With r2SCAN + SOC, we obtain for AuTe2I in Pmma (remark: The undoped crystal's own electrons and holes change the coefficient by 10 μV/K or more up to 10²⁰ per cm³ at 300 K, up to 10²⁰ at 600 K and up to 10²⁰ at 900 K, and the second set's often at heavier doping and lower temperature too. Those values hang on the overlap, and on giving electrons and holes the same relaxation time. r2SCAN can close a real gap. HSE06 gives these bands no gap) an intrinsic Seebeck coefficient along the c axis at 300 K of -52 μV/K, an intrinsic Seebeck coefficient along the c axis at 600 K of -75 μV/K and an intrinsic Seebeck coefficient along the c axis at 900 K of -83 μV/K. Calculations on CuInHfS4 in Imma, no. 74 with r2SCAN + SOC (remark: The undoped crystal's own electrons and holes change the coefficient by 10 μV/K or more up to 10¹⁸ per cm³ at 600 K and up to 10¹⁹ at 900 K, and the second set's often at heavier doping and lower temperature too. Those values, of which some even have their sign reversed, hang on the gap, and on giving electrons and holes the same relaxation time. r2SCAN usually makes a gap too narrow. HSE06 gives these bands a gap of 1.29 eV) yield an intrinsic Seebeck coefficient along the c axis at 300 K of -144 μV/K, an intrinsic Seebeck coefficient along the c axis at 600 K of -90 μV/K and an intrinsic Seebeck coefficient along the c axis at 900 K of -76 μV/K. Calculations on GaAlSb2 in I-42d, no. 122 with HSE06 + SOC yield a S (undoped, 600 K) of -324 μV/K and a S (undoped, 900 K) of -231 μV/K. Calculations on Cd2SnSiAs4 in I-4, no. 82 with HSE06 + SOC yield a S (undoped, 600 K) of -547 μV/K and a S (undoped, 900 K) of -355 μV/K. Calculations on InP5 in Pmc21, no. 26 with r2SCAN + SOC (remark: The undoped crystal's own electrons and holes change the coefficient by 10 μV/K or more up to 10¹⁸ per cm³ at 600 K and up to 10¹⁹ at 900 K, and the second set's often at heavier doping and lower temperature too. Those values hang on the gap, and on giving electrons and holes the same relaxation time. r2SCAN usually makes a gap too narrow. HSE06 gives these bands a gap of 0.90 eV) yield a S (undoped, 300 K) of -254 μV/K, a S (undoped, 600 K) of -62 μV/K and a S (undoped, 900 K) of -5 μV/K. With r2SCAN + SOC, we obtain for ScNbCo2Bi2 in Pmn21, no. 31 (remark: The undoped crystal's own electrons and holes change the coefficient by 10 μV/K or more up to 10¹⁹ per cm³ at 900 K, and the second set's often at heavier doping and lower temperature too. Those values hang on the gap, and on giving electrons and holes the same relaxation time. HSE06 gives these bands a gap of 1.01 eV) an intrinsic Seebeck coefficient along the a axis at 600 K of 368 μV/K, an intrinsic Seebeck coefficient along the a axis at 900 K of 186 μV/K, an undoped b-axis Seebeck coefficient at 600 K of -725 μV/K, an undoped b-axis Seebeck coefficient at 900 K of -393 μV/K, an intrinsic Seebeck coefficient along the c axis at 600 K of -196 μV/K and an intrinsic Seebeck coefficient along the c axis at 900 K of -265 μV/K. Calculations on CuScZrSe4 in Imma, no. 74 with HSE06 + SOC yield a S (undoped, 300 K) of -122 μV/K, a S (undoped, 600 K) of -46 μV/K and a S (undoped, 900 K) of -20 μV/K. Calculations on SrCa8Sb6 in R-3, no. 148 with r2SCAN + SOC yield a S (undoped, 900 K) of 105 μV/K. With r2SCAN + SOC, we obtain for C6H3CsN2O6 in P-1 (remark: The holes are so heavy that they may hop rather than move in bands, which the calculation assumes) a Seebeck coefficient along the most conductive principal axis at 900 K without doping of -764 μV/K, a zero-doping Seebeck coefficient at 900 K in the second most conductive principal direction of 731 μV/K and an intrinsic Seebeck coefficient along the least conductive principal axis at 900 K of -135 μV/K. Calculations on ZrTe5 in Cmcm, no. 63 with HSE06 + SOC yield a S (undoped, 300 K) of -96 μV/K, a S (undoped, 600 K) of -83 μV/K and a S (undoped, 900 K) of -51 μV/K. With HSE06 + SOC, we obtain for YbMg2Sb2 in P-3m1, no. 164 an intrinsic Seebeck coefficient along the a axis at 600 K of -438 μV/K, an intrinsic Seebeck coefficient along the a axis at 900 K of -464 μV/K, an intrinsic Seebeck coefficient along the c axis at 600 K of 284 μV/K and an intrinsic Seebeck coefficient along the c axis at 900 K of -45 μV/K. With HSE, we obtain for TmCuGe in P63/mmc, no. 194 a S (undoped, 300 K) of -11 μV/K, a S (undoped, 600 K) of -21 μV/K and a S (undoped, 900 K) of -28 μV/K.